Simulation summary

Formula; Space group; Case; Method; Result
Hf3ZrIr2Ga6; R3m; -; PET-OMat-S (machine-learned potential); E_f -0.6 eV per atom
InGa3P2As2; P-4m2; N substituting for P, 1 in 8; PET-MAD-S 1.6 (machine-learned potential); substitution energy 1.4 eV
gallium tantalate; #12; -; DFT (PBEsol); "GH 56.62 GPa; VRH Young's modulus 153.8 GPa; νH 0.358; longitudinal sound speed in the polycrystalline material 6.072 km/s; transverse wave speed cT in a polycrystalline solid 2.856 km/s"
intermetallic Mg5In; #65; neutral Mg-site vacancy (site 3 of 3), In-rich case, periodic cell with 36 atoms; MACE-MPA-0 (machine-learned potential); E_f 0.6 eV
Ir3CuZn4; I4/mmm; (100) surface, 6.3 Å film; SG4; vacuum work function 4.9 eV
intermetallic PuIn; #123; -; r2SCAN meta-GGA; atomic volume 26 Å³ per atom
SnSi3 (tin silicide); #8; neutral Si-on-Sn antisite defect, periodic cell with 40 atoms; r2SCAN meta-GGA; "average displacement of first-nearest-neighbor atoms away from the defect site -0.176 Å; maximum displacement of a host atom from its unrelaxed position 0.181 Å"
Sr3MnN3 (strontium manganese nitride); #63; Cd-on-Mn substitution, on 1 of 4 sublattice sites; r2SCAN+rVV10; substitution energy 2.8 eV
UPt4B (uranium platinum boride); #191; Cu-on-Pt substitution (next to 2 B), 12.5% Cu doping; AM05; "DOS within ~0.4 eV of EF 1.501 states/eV per atom; spin polarization near the Fermi level 72.16 %; net spin magnetization integrated over the cell 4.134 μB; max. atomic spin moment ms 2.072 μB"
intermetallic Mg5PdAg4; #123; -; PET-MAD-S 1.6 (machine-learned potential); atomic volume 17 Å³ per atom
CoNiSi (cobalt nickel silicide); #62; Mo-on-Co substitution, 25% Mo doping; WC; "DOS within ~0.4 eV of EF 0.905 states/eV per atom; spin polarization near the Fermi level -27.16 %; net spin magnetization integrated over the cell 2.55 μB; max. atomic spin moment ms 0.924 μB"
Zn4TeSSe2; #6; -; Stillinger-Weber (force field); atomic volume 24 Å³ per atom